Simulation summary

Task: estimate the PBEsol result for the (0 1 0) HgZn2SSe2 surface in Imm2, no. 44 (film 4.0 angstroms in thickness).
Answer: ionization potential 5.39 eV

Q: What does PBEsol give for the (1 1 0) Al2AsBi surface in I-42d, no. 122 (film 4.3 angstroms in thickness)?
A: The ionization potential is 5.10 eV.